{"formula": "BFeH₂O₁₀P₂Sr", "sg": "C2/c", "xc": "r2SCAN+U", "elastic tensor component C46 [GPa]": -11.7}
{"formula": "Ag₁₂Ca", "sg": "I4/mmm", "xc": "DFT-r2SCAN", "elastic tensor component C11 [GPa]": 138, "elastic tensor component C12 [GPa]": 57.0, "elastic tensor component C13 [GPa]": 68.5, "elastic tensor component C33 [GPa]": 120, "elastic tensor component C44 [GPa]": 21.1, "elastic tensor component C66 [GPa]": 14.1}
{"formula": "Mg₅Na₂O₁₆P₄", "sg": "P-1", "xc": "DFT-r2SCAN", "elastic tensor component C45 [GPa]": 7.9, "elastic tensor component C46 [GPa]": -2.8, "elastic tensor component C56 [GPa]": 10.5}
{"formula": "AlCuRuZn", "sg": "Pmmm", "xc": "DFT-r2SCAN", "elastic tensor component C44 [GPa]": 44.7, "elastic tensor component C55 [GPa]": 130, "elastic tensor component C66 [GPa]": 129}